Calculated properties

Crystal  System  Functional  Remark  Result
a-SiO2 (4.1 OH/nm²)  reaction [C4H12NSi]* + Ru(C6H6)(chd) → [C4H12NSi]Ru(C6H6)* + chd (Ru(C6H6)(chd) = (benzene)(1,3-cyclohexadiene)ruthenium) at a full inhibitor layer of bis(dimethylamino)dimethylsilane (bound by SiMe2(NMe2)2 + H* → SiC4H12N* + C2H7N; 2.1 per nm²), 1.45 nm² supercell, gas pressure 10 Pa  transition-state theory on r2SCAN+rVV10  not checked against measurements; from a constrained structure, not a true saddle; one patch of a glass that a learned potential made; the separated products may be too high; the slab has a lower form; the true top may be higher; with estimated vibrations  common logarithm of the net per-site reaction rate in s⁻¹ at 150 °C, competition from other reactions ignored -31.8; common logarithm of the net per-site reaction rate in s⁻¹ at 250 °C, competition from other reactions ignored -26.0; common logarithm of the net per-site reaction rate in s⁻¹ at 350 °C, competition from other reactions ignored -22.1
a-Al2O3 (7.2 OH/nm²)  reaction OH* + Hhfac → hfac* + H2O (Hhfac = hexafluoroacetylacetone (enol)), 1.11 nm² supercell, gas pressure 10 Pa  transition-state theory on rev-vdW-DF2//r2SCAN+rVV10  this method missed its lab check on sticking probabilities; no saddle was found; one patch of a glass that a learned potential made; the slab has a lower form; with estimated vibrations  common logarithm of the net per-site reaction rate in s⁻¹ at 150 °C, competition from other reactions ignored -0.6; common logarithm of the net per-site reaction rate in s⁻¹ at 250 °C, competition from other reactions ignored -0.2; common logarithm of the net per-site reaction rate in s⁻¹ at 350 °C, competition from other reactions ignored 0.1; common logarithm of the net per-site reaction rate in s⁻¹ at 450 °C, competition from other reactions ignored 0.3
TiN(100) (clean surface)  reaction [C4H9S]* + MoO2Br2 → Br* + [C4H9S]MoO2Br at a full inhibitor layer of butanethiol (bound by BuSH → C4H9S* + ½ H2; 5.6 per nm²), 1.78 nm² supercell, gas pressure 10 Pa  transition-state theory on optB88-vdW//r2SCAN+rVV10  not checked against measurements; from a constrained structure, not a true saddle; other bonds change too; the reference layer relaxed to a lower form; the top may be a constrained point on the way into the layer; with estimated vibrations  common logarithm of the net per-site reaction rate in s⁻¹ at 250 °C, competition from other reactions ignored -16.0; common logarithm of the net per-site reaction rate in s⁻¹ at 400 °C, competition from other reactions ignored -12.6; common logarithm of the net per-site reaction rate in s⁻¹ at 550 °C, competition from other reactions ignored -10.3
a-TiO2 (4.1 OH/nm²)  reaction O-H* + HfCpCl3 → O-HfCl3* + CpH (HfCpCl3 = trichloro(cyclopentadienyl)hafnium), 1.46 nm² supercell, gas pressure 10 Pa  transition-state theory on HSE06-D3(BJ)//r2SCAN+rVV10  r2SCAN+rVV10 missed its lab check on sticking probabilities; one patch of a glass that a learned potential made; with estimated vibrations  common logarithm of the net per-site reaction rate in s⁻¹ at 150 °C, competition from other reactions ignored -1.2; common logarithm of the net per-site reaction rate in s⁻¹ at 250 °C, competition from other reactions ignored 1.5; common logarithm of the net per-site reaction rate in s⁻¹ at 350 °C, competition from other reactions ignored 3.0; common logarithm of the net per-site reaction rate in s⁻¹ at 450 °C, competition from other reactions ignored 2.6
Cu(111) (clean surface)  reaction [C4H9S]* + Ru(tmm)(CO)3 → [C4H9S]Ru(tmm)(CO)2* + CO (Ru(tmm)(CO)3 = tricarbonyl(trimethylenemethane)ruthenium) at a full inhibitor layer of diethyl sulfide (bound by Et2S → C4H9S* + ½ H2; 2.7 per nm²), 1.48 nm² supercell, gas pressure 10 Pa  transition-state theory on rev-vdW-DF2//r2SCAN+rVV10  not checked against measurements; an unconfirmed saddle; the separated products may be too high; with estimated vibrations  common logarithm of the net per-site reaction rate in s⁻¹ at 150 °C, competition from other reactions ignored -16.5; common logarithm of the net per-site reaction rate in s⁻¹ at 250 °C, competition from other reactions ignored -13.5; common logarithm of the net per-site reaction rate in s⁻¹ at 350 °C, competition from other reactions ignored -11.4
Ru(0001) (clean surface)  reaction HfCp(NMe2)3 → C11H22HfN3* + H* (by C-H scission; HfCp(NMe2)3 = (cyclopentadienyl)tris(dimethylamido)hafnium) at a full inhibitor layer of (dimethylamino)trimethylsilane (bound by SiMe3(NMe2) → SiC5H14N* + ½ H2; 1.9 per nm²), less one molecule per cell,, 1.57 nm² supercell, gas pressure 10 Pa  transition-state theory on r2SCAN+rVV10  not checked against measurements; assumes that the H is carried off; with estimated vibrations  common logarithm of the net per-site reaction rate in s⁻¹ at 150 °C, competition from other reactions ignored 4.1; common logarithm of the net per-site reaction rate in s⁻¹ at 250 °C, competition from other reactions ignored 4.1; common logarithm of the net per-site reaction rate in s⁻¹ at 350 °C, competition from other reactions ignored 4.0
Mo(110) (clean surface)  reaction Ru(tmm)(CO)3 → Ru(tmm)(CO)2* + CO* (Ru(tmm)(CO)3 = tricarbonyl(trimethylenemethane)ruthenium), 1.12 nm² supercell, gas pressure 10 Pa  transition-state theory on rev-vdW-DF2//r2SCAN+rVV10  this method missed its lab check on sticking probabilities; a lower path may exist; the adsorbed molecule has a nearly broken bond; the product can fall back, so it assumes a further step that takes 1 s  common logarithm of the net per-site reaction rate in s⁻¹ at 150 °C, competition from other reactions ignored 1.8; common logarithm of the net per-site reaction rate in s⁻¹ at 250 °C, competition from other reactions ignored 1.6; common logarithm of the net per-site reaction rate in s⁻¹ at 350 °C, competition from other reactions ignored 1.5; common logarithm of the net per-site reaction rate in s⁻¹ at 450 °C, competition from other reactions ignored 1.4
bare W(110)  reaction HfCpCl3 → C5H4Cl3Hf* + H* (by C-H scission; HfCpCl3 = trichloro(cyclopentadienyl)hafnium) at a full inhibitor layer of aniline (bound by aniline → C6H6N* + ½ H2; 2.0 per nm²), 1.48 nm² cell, gas at 10 Pa  transition-state theory on r2SCAN+rVV10  not checked against measurements; assumes that the H is carried off; with estimated vibrations  common logarithm of the net per-site reaction rate in s⁻¹ at 150 °C, competition from other reactions ignored 4.1; common logarithm of the net per-site reaction rate in s⁻¹ at 250 °C, competition from other reactions ignored 4.0; common logarithm of the net per-site reaction rate in s⁻¹ at 350 °C, competition from other reactions ignored 3.6
AlN(0001), with NH2 on three in four of the top Al atoms and NH3 on the rest, carrying the product of N-H* + Ru(EtCp)2 → N-Ru(EtCp)* + EtCpH  reaction Ru(EtCp)* + H2 → RuH* + EtCpH, 1.00 nm² cell, gas at 10 Pa  transition-state theory on optB88-vdW//r2SCAN+rVV10  not checked against measurements; a higher saddle may lie on the way; a structure isn't fully relaxed; the polar slab has an unscreened field; the precursor's own reaction is doubtful; the product can fall back, so it assumes a further step that takes 1 s; the reference surface relaxed to a lower form  common logarithm of the net per-site reaction rate in s⁻¹ at 150 °C, competition from other reactions ignored -23.8; common logarithm of the net per-site reaction rate in s⁻¹ at 250 °C, competition from other reactions ignored -21.3; common logarithm of the net per-site reaction rate in s⁻¹ at 350 °C, competition from other reactions ignored -19.5; common logarithm of the net per-site reaction rate in s⁻¹ at 450 °C, competition from other reactions ignored -16.5
amorphous Si3N4, surface groups: 4.3 NH2/nm² + 4.3 NH/nm²  reaction N-H* + Hf(NMe2)4 → N-Hf(NMe2)3* + HNMe2 (Hf(NMe2)4 = tetrakis(dimethylamido)hafnium) at a full inhibitor layer of acetic acid (bound by AcOH + NH2* → C2H3O2* + NH3; 4.3 per nm²), 1.16 nm² supercell, gas pressure 10 Pa  transition-state theory on ωB97M-V//r2SCAN+rVV10  not checked against measurements; its edge-sharing tetrahedra may be unusually reactive; one patch of a glass that a learned potential made; the slab has a lower form; with estimated vibrations  common logarithm of the net per-site reaction rate in s⁻¹ at 150 °C, competition from other reactions ignored -11.2; common logarithm of the net per-site reaction rate in s⁻¹ at 250 °C, competition from other reactions ignored -10.2; common logarithm of the net per-site reaction rate in s⁻¹ at 350 °C, competition from other reactions ignored -9.6
Pt(111) (clean surface)  reaction [C5H6O2]H* + MoO2Cl2 → [C5H6O2]MoOCl2(OH)* at a full inhibitor layer of acetylacetone (enol) (bound by Hacac → C5H7O2* + ½ H2; 2.4 per nm²), 1.67 nm² supercell, gas pressure 10 Pa  transition-state theory on optB88-vdW//r2SCAN+rVV10  not checked against measurements; the product can fall back, so it assumes a further step that takes 1 s; with estimated vibrations  common logarithm of the net per-site reaction rate in s⁻¹ at 250 °C, competition from other reactions ignored -5.4; common logarithm of the net per-site reaction rate in s⁻¹ at 400 °C, competition from other reactions ignored -7.1; common logarithm of the net per-site reaction rate in s⁻¹ at 550 °C, competition from other reactions ignored -8.1
bare Co(0001)  reaction Ru(tmm)(CO)3 → C7H5O3Ru* + H* (by C-H scission; Ru(tmm)(CO)3 = tricarbonyl(trimethylenemethane)ruthenium), 0.84 nm² cell, gas at 10 Pa  transition-state theory on optB88-vdW//r2SCAN+rVV10  r2SCAN+rVV10 missed its lab check on sticking probabilities; assumes that the H is carried off; the adsorbed molecule has a nearly broken bond; with estimated vibrations  common logarithm of the net per-site reaction rate in s⁻¹ at 150 °C, competition from other reactions ignored 4.2; common logarithm of the net per-site reaction rate in s⁻¹ at 250 °C, competition from other reactions ignored 4.2; common logarithm of the net per-site reaction rate in s⁻¹ at 350 °C, competition from other reactions ignored 4.1; common logarithm of the net per-site reaction rate in s⁻¹ at 450 °C, competition from other reactions ignored 4.1
hydroxylated m-ZrO2(-111) with 4.5 bridging OH/nm²  reaction RuCpEt(CO)2 → Ru(C5H5)Et(CO)* + CO (RuCpEt(CO)2 = dicarbonyl(cyclopentadienyl)(ethyl)ruthenium), 1.33 nm² supercell, gas pressure 10 Pa  transition-state theory on HSE06-D3(BJ)//r2SCAN+rVV10  r2SCAN+rVV10 missed its lab check on sticking probabilities; with estimated vibrations  common logarithm of the net per-site reaction rate in s⁻¹ at 150 °C, competition from other reactions ignored -12.9; common logarithm of the net per-site reaction rate in s⁻¹ at 250 °C, competition from other reactions ignored -10.7; common logarithm of the net per-site reaction rate in s⁻¹ at 350 °C, competition from other reactions ignored -9.1; common logarithm of the net per-site reaction rate in s⁻¹ at 450 °C, competition from other reactions ignored -8.0
a-HfO2 (6.7 OH/nm²)  reaction O-[C3H9Si]* + Hf(NMe2)4 → O-Hf(NMe2)3* + [C3H9Si]NMe2 (Hf(NMe2)4 = tetrakis(dimethylamido)hafnium) at a full inhibitor layer of methoxytrimethylsilane (bound by SiMe3(OMe) + H* → SiC3H9* + CH4O; 2.5 per nm²), less one molecule per cell,, 1.19 nm² supercell, gas pressure 10 Pa  transition-state theory on HSE06-D3(BJ)//r2SCAN+rVV10  not checked against measurements; one patch of a glass that a learned potential made; with estimated vibrations  common logarithm of the net per-site reaction rate in s⁻¹ at 150 °C, competition from other reactions ignored -14.4; common logarithm of the net per-site reaction rate in s⁻¹ at 250 °C, competition from other reactions ignored -13.2; common logarithm of the net per-site reaction rate in s⁻¹ at 350 °C, competition from other reactions ignored -12.3
disordered RuO2 layer on Ru(0001), with 3.8 OH per nm² (a model of ruthenium's native oxide)  reaction O-H* + MoOCl4 → O-MoOCl3* + HCl, 1.57 nm² cell, gas at 10 Pa  transition-state theory on rev-vdW-DF2//r2SCAN+rVV10  this method missed its lab check on sticking probabilities; includes a rearrangement of the surface; its electronic state is in doubt; one patch of a glass that a learned potential made; other bonds change too; with estimated vibrations  common logarithm of the net per-site reaction rate in s⁻¹ at 150 °C, competition from other reactions ignored 3.9; common logarithm of the net per-site reaction rate in s⁻¹ at 250 °C, competition from other reactions ignored 4.2; common logarithm of the net per-site reaction rate in s⁻¹ at 350 °C, competition from other reactions ignored 4.1; common logarithm of the net per-site reaction rate in s⁻¹ at 450 °C, competition from other reactions ignored 4.1
OH-covered Cu2O(100) (5.6 bridging OH per nm²), a model for native Cu oxide  reaction Hf(NMe2)4 → Hf(NMe2)3* + NMe2* (Hf(NMe2)4 = tetrakis(dimethylamido)hafnium) at a full inhibitor layer of aniline (bound by aniline + OH* → C6H6N* + H2O; 4.2 per nm²), less one molecule per cell,, 1.43 nm² supercell, gas pressure 10 Pa  transition-state theory on HSE06-D3(BJ)//r2SCAN+rVV10  not checked against measurements; a product has no bond to the surface, and might desorb; a surface atom is drawn up, over an unknown barrier; from a constrained structure, not a true saddle; the product can fall back, so it assumes a further step that takes 1 s; the top may be a constrained point on the way into the layer; with estimated vibrations  common logarithm of the net per-site reaction rate in s⁻¹ at 150 °C, competition from other reactions ignored -24.5; common logarithm of the net per-site reaction rate in s⁻¹ at 250 °C, competition from other reactions ignored -21.1; common logarithm of the net per-site reaction rate in s⁻¹ at 350 °C, competition from other reactions ignored -19.4
a-Ta2O5 (4.7 OH/nm²)  reaction [C5H7O2]* + Ru(tmm)(CO)3 → [C5H7O2]Ru(tmm)(CO)2* + CO (Ru(tmm)(CO)3 = tricarbonyl(trimethylenemethane)ruthenium) at a full inhibitor layer of acetylacetone (enol) (bound by Hacac + OH* → C5H7O2* + H2O; 3.1 per nm²), 1.27 nm² supercell, gas pressure 10 Pa  transition-state theory on HSE06-D3(BJ)//r2SCAN+rVV10  not checked against measurements; an unconfirmed saddle; one patch of a glass that a learned potential made; the slab has a lower form; with estimated vibrations  common logarithm of the net per-site reaction rate in s⁻¹ at 150 °C, competition from other reactions ignored -19.6; common logarithm of the net per-site reaction rate in s⁻¹ at 250 °C, competition from other reactions ignored -16.0; common logarithm of the net per-site reaction rate in s⁻¹ at 350 °C, competition from other reactions ignored -13.5